DFT results

* Sc2Ir5InB2 [No. 127]: r²SCAN σ_abs/V for a small spherical nanoparticle in water at λ = 400–700 nm 11 μm²/μm³, σ_abs/V for a small spherical nanoparticle in water at λ = 700–1350 nm 4.0 μm²/μm³
* RhPt3Ge4 [No. 6]: r²SCAN partial DOS of Rh 4d states at EF per eV and Rh atom 0.42, partial DOS of Pt 5d states at EF per eV and Pt atom 0.23, partial DOS of Ge 4s states at EF per eV and Ge atom 0.066, partial DOS of Ge 4p states at EF per eV and Ge atom 0.16
* half-Heusler TiPdSn, 119Sn Mössbauer effect: r²SCAN Sn IS vs. CaSnO3 or SnO2 1.55 mm/s, quadrupole splitting (QS) at the Sn site 0.00 mm/s
* AgTaF6 [No. 132]: r2SCAN shifted to the HSE06 gap threshold energy for direct absorption of 1 per micrometer 5.80 eV, computed onset–gap separation (E_onset − E_gap) 0.27 eV, threshold energy for direct absorption of 10 per micrometer 5.94 eV, linear absorption coefficient (direct transitions, 589 nm) 0.00 per μm, ideal solar conversion efficiency of a 0.5 micron thick PV cell without phonon-assisted absorption 0.0 %
* La4AgC [C2/c]: r²SCAN average Bader volume of La 31.0 Å^3, average Bader volume of Ag 38.0 Å^3, average Bader volume of C 18.2 Å^3
* C12H16Br2O2 [No. 2]: r2SCAN+rVV10 distance between the nearest carbon and hydrogen atoms 1.09 Å, distance between the nearest carbon and oxygen atoms 1.21 Å, smallest carbon–carbon separation d_min 1.50 Å, distance between the nearest carbon and bromine atoms 1.98 Å
* Sr2BiPtO6 [No. 12]: r²SCAN electron effective mass 12.00 m₀
* Ca3GaSn12 [No. 123]: r²SCAN number of electrons in occupied 5p states per Sn atom 2.6, barycentre of the filled part of the Sn 5p band referenced to the Fermi energy -2.92 eV
* LaYCo4B4 [No. 123]: r²SCAN (remark: metallic, and in good metals electrons carry most of the heat) ratio of bulk to shear moduli (K/G) 1.50, longitudinal elastic wave velocity (vl) 6.42 km/s, S-wave velocity VS 3.82 km/s, average acoustic velocity 4.22 km/s, ΘD 542 K, minimum phonon thermal conductivity 1.5 W m⁻¹ K⁻¹
* C6H8N2O2S [No. 2]: r2SCAN+rVV10 n-type DOS effective mass 3.4 m₀, effective density of states at the conduction band edge at room temperature 1.6e+20 cm⁻³, CB1–CB2 separation 0.36 eV, hole effective mass 27 m₀, m*_DOS,h 20 m₀, valence band effective density of states Nv at room temperature 2.2e+21 cm⁻³
* LaMn2Si3 [No. 63]: r²SCAN plasma frequency ωp 1.90 eV, RMS Fermi velocity 2.58 ×10⁵ m/s, bulk resistivity × electron mean free path 38.5 ×10⁻¹⁶ Ω m², minimum plasma energy ħω_p 1.47 eV, largest principal plasma frequency 2.13 eV, ρ × λ (best axis) 29.8 ×10⁻¹⁶ Ω m²
* CaMg6NiO8 [No. 123]: r2SCAN+U shear modulus G 118 GPa, elastic modulus (E) 285 GPa, Poisson's ratio 0.20, density 3.90 g/cm^3, bulk modulus B 160 GPa, universal elastic anisotropy index 0.04
* MnFe2Co3Sn6 [No. 10], 119Sn Mössbauer effect: r²SCAN ⟨δ⟩ relative to CaSnO3 or SnO2 1.83 mm/s
* ordered RbMg1.5Hg0.5F6 [No. 166]: HSE06 largest magnitude of the magnetisation integrated over one Hg-centred atomic sphere 0.58 Bohr magnetons, largest magnitude of the magnetisation integrated over one F-centred atomic sphere 0.23 Bohr magnetons
* CsBa2At5 [No. 71]: r2SCAN+rVV10 average volume per atom 51.4 Å³ per atom
* Au2GaBr6 [No. 15]: r2SCAN+rVV10 mean atoms-in-molecules (AIM) charge on Au 0.37 e, mean atoms-in-molecules (AIM) charge on Ga 1.39 e, mean atoms-in-molecules (AIM) charge on Br -0.35 e
* Mg2AgAl [No. 63]: r²SCAN number of electrons in occupied 4d states per Ag atom 9.8, barycentre of the filled part of the Ag 4d band referenced to the Fermi energy -5.89 eV, number of electrons in occupied 3p states per Al atom 3.1, barycentre of the filled part of the Al 3p band referenced to the Fermi energy -3.41 eV
* ScHfN2 [No. 194]: r²SCAN imaginary part of the interband dielectric function at 0.5 eV 13, imaginary part of the interband dielectric function at 0.75 eV 7.1, imaginary part of the interband dielectric function at 1 eV 4.9, imaginary part of the interband dielectric function at 1.25 eV 6.3, imaginary part of the interband dielectric function at 1.5 eV 11, imaginary part of the interband dielectric function at 2 eV 5.7
* SrCaPdPt [No. 38]: r²SCAN unsigned quadrupole coupling constant (QCC) of Ca 1.48 MHz, position of the highest-frequency peak in the calcium NQR spectrum 0.313 MHz, electric field gradient Vzz at Pd 7.39 ×10²¹ V/m², EFG asymmetry (Pd) 0.18, unsigned quadrupole coupling constant (QCC) of Pd 118 MHz, position of the highest-frequency peak in the palladium NQR spectrum 35.2 MHz
* Rb3HfS3 [C2/m]: r2SCAN+SOC SOC-induced valence-band spin splitting 0.00 meV, valence-band spin-splitting coefficient α 0.00 eV Å, magnitude of the conduction-band spin splitting 0.00 meV, SOC-induced spin-splitting parameter α (conduction band) 0.00 eV Å
* Ta5GaP2 [No. 140]: r²SCAN average Bader volume of Ta 15.2 Å^3, average Bader volume of Ga 17.3 Å^3, average Bader volume of P 16.0 Å^3
* LaPd3Ga [No. 74]: r²SCAN partial DOS of La 5d states at EF per eV and La atom 0.48, partial DOS of La 4f states at EF per eV and La atom 0.066, partial DOS of Pd 4d states at EF per eV and Pd atom 0.17, partial DOS of Ga 4s states at EF per eV and Ga atom 0.034, partial DOS of Ga 4p states at EF per eV and Ga atom 0.63
* Y6PtAs2S3 [No. 12]: r²SCAN position of the reflectivity dip 570 nm, reflectivity at the dip 23 %
* CsBiHg2S4 [No. 23]: r2SCAN+rVV10 shifted to the HSE06 gap computed onset–gap separation (E_onset − E_gap) 0.10 eV, threshold energy for direct absorption of 10 per micrometer 2.60 eV, linear absorption coefficient (direct transitions, 589 nm) 0.00 per μm, ideal solar conversion efficiency of a 0.5 micron thick PV cell without phonon-assisted absorption 18.1 %